Simulation summary

[PBEsol on HSE06 geometries] wurtzite AlN (P63mc), O on N's site next to Ti on Al's site, charge +1, spin 1/2, about Cs symmetry: summed spin population Σρ(Al) = 0.08 electrons, summed spin population Σρ(N) = 0.07 electrons, summed spin population Σρ(O) = 0.04 electrons, summed spin population Σρ(Ti) = 0.82 electrons
[r2SCAN on HSE06 geometries] alpha-alumina (R-3c, rhombohedral), Y substitutional on Al neighboring a Ga substitutional on Al, q = -1, S = 1/2, approximately C1 symmetry (remark: this charge is never the stable one): summed spin population Σρ(Al) = 0.03 electrons, summed spin population Σρ(Ga) = 0.41 electrons, summed spin population Σρ(O) = 0.49 electrons, summed spin population Σρ(Y) = 0.07 electrons
[PBEsol on HSE06 geometries] HZO (Pc, monoclinic), Ga substitutional on Hf neighboring an Al substitutional on Hf, spin-1/2 center of approximate C1 symmetry in the -1 charge state, polar o-phase, Hf and Zr ordered on alternate (001) planes (remark: this charge is never the stable one): summed spin population Σρ(Al) = -0.01 electrons, summed spin population Σρ(Ga) = 0.00 electrons, summed spin population Σρ(Hf) = 0.00 electrons, summed spin population Σρ(O) = 1.01 electrons, summed spin population Σρ(Zr) = -0.01 electrons